Computed values

| Crystal | Symmetry | System | Method | Remark | Result | expt. |
|---|---|---|---|---|---|---|
| Y8Ag2Ga | - | (100) film, about 8 Å thick (on the ordered crystal's own axes), with Cd for the outermost Ag | r²SCAN | - | density of states within about 0.2 eV of the Fermi level 1.235 states/eV per atom | - |
| In$_{3}$BiTe$_{4}$ | I4/mmm, #139 | (100) facet, 6.2 Å film | r²SCAN | doubtful | density of states within about 0.2 eV of the Fermi level 0.376 states/eV per atom | - |
| Pd8AgGa2 | C2/m | (110) surface, 7.6 Å film | HSE | - | density of states within about 0.2 eV of the Fermi level 0.279 states/eV per atom | - |
| Au2AgIn | I-4m2 | (100) surface, 10.2 Å film | HSEsol+SOC | doubtful | density of states within about 0.2 eV of the Fermi level 0.261 states/eV per atom | - |
| GdMn$_{2}$Si$_{2}$ | I4/mmm, #139 | - | GGA-PBEsol | - | density of states within about 0.2 eV of the Fermi level 0.536 states/eV per atom; spin polarisation near the Fermi level -4.75 %; largest spin moment on one atom 6.938 μB | - |
| Hf$_{2}$Zr$_{2}$N$_{3}$ | C2/m, #12 | (110) facet, 9.2 Å film | rev-vdW-DF2 | - | density of states within about 0.2 eV of the Fermi level 0.559 states/eV per atom | - |
| PbTe$_{3}$ | P4/nmm, #129 | (100) facet, 13.4 Å film | HSE12 | - | density of states within about 0.2 eV of the Fermi level 0.096 states/eV per atom | - |
| SrTl3 | - | (111) film, about 8 Å thick | r²SCAN | doubtful: the k-mesh, or the interpolation on it, may be too coarse | density of states within about 0.2 eV of the Fermi level 0.662 states/eV per atom | - |
| MnFeSi$_{2}$ | P2$_{1}$, #4 | - | HSE | - | density of states within about 0.2 eV of the Fermi level 0.247 states/eV per atom; spin polarisation near the Fermi level 3.31 %; largest spin moment on one atom 2.588 μB | - |
| AsTe$_{2}$ | P$\bar{3}$m1, #164 | (10$\bar{1}$0) facet, 14.3 Å film | HLE17 | doubtful | density of states within about 0.2 eV of the Fermi level 0.553 states/eV per atom | - |
| ScHfAg | Pnma, #62 | (001) facet, 18.1 Å film | HSE | - | density of states within about 0.2 eV of the Fermi level 0.966 states/eV per atom | - |
| Rh$_{5}$In$_{6}$ | Immm, #71 | (001) facet, 13.6 Å film | r2SCAN+SOC | - | density of states within about 0.2 eV of the Fermi level 0.411 states/eV per atom | - |
| TaMoS$_{2}$Se$_{2}$ | P2/m, #10 | sheet, 2 layers | EV93 | - | density of states within about 0.2 eV of the Fermi level 0.521 states/eV per atom | - |
| Y$_{3}$AsS$_{2}$ | P$\bar{3}$m1, #164 | (11$\bar{2}$0) facet, 5.9 Å film | DFT-LDA | - | density of states within about 0.2 eV of the Fermi level 0.390 states/eV per atom | - |
| ScCr$_{2}$Te$_{4}$ | C2/m, #12 | (010) facet, 9.9 Å film | HSE12s | - | density of states within about 0.2 eV of the Fermi level 0.154 states/eV per atom; spin polarisation near the Fermi level 100 %; largest spin moment on one atom 3.809 μB | - |
| Sr$_{3}$Cu$_{2}$Ga$_{7}$ | C2/m, #12 | (100) facet, 13.7 Å film | HSE | doubtful | density of states within about 0.2 eV of the Fermi level 0.309 states/eV per atom | - |
| MgNbCo$_{2}$ | Fm$\bar{3}$m, #225 | (110) facet, 6.3 Å film | HISS | - | density of states within about 0.2 eV of the Fermi level 0.355 states/eV per atom; spin polarisation near the Fermi level -2.09 %; largest spin moment on one atom 1.815 μB | - |
| MgRhIn$_{2}$ | Cmcm, #63 | (001) facet, 12.6 Å film | HSE | - | density of states within about 0.2 eV of the Fermi level 0.423 states/eV per atom | - |
| wurtzite MnTe | - | - | DFT-LDA | not the ground state | density of states within about 0.2 eV of the Fermi level 0.732 states/eV per atom; mean Fermi velocity 1.362 10⁵ m/s; spin polarisation near the Fermi level -71.14 %; largest spin moment on one atom 4.193 μB | MnTe (NiAs type, P63/mmc): ordered moment = 5 μB (for Mn) |
| hcp Au | P63/mmc | - | PBEsol+D3(BJ) | - | density of states within about 0.2 eV of the Fermi level 0.309 states/eV per atom; mean Fermi velocity 12.24 10⁵ m/s | - |
| V$_{2}$Pt | Fmmm, #69 | - | MGGAC | - | density of states within about 0.2 eV of the Fermi level 1.130 states/eV per atom; mean Fermi velocity 2.973 10⁵ m/s | - |
| Ag2V3S6Se | P-62m | (10-10) surface, 4.7 Å film | r2SCAN+rVV10 | - | density of states within about 0.2 eV of the Fermi level 0.534 states/eV per atom | - |
| Au3Ge2 | P-1 | (100) surface, 4.9 Å film | r²SCAN | doubtful | density of states within about 0.2 eV of the Fermi level 0.373 states/eV per atom | - |
| Ni$_{3}$Cu | R$\bar{3}$m, #166 | (11$\bar{2}$0) facet, 3.7 Å film | GGA-PBEsol | - | density of states within about 0.2 eV of the Fermi level 1.481 states/eV per atom; spin polarisation near the Fermi level -73.70 %; largest spin moment on one atom 0.804 μB | - |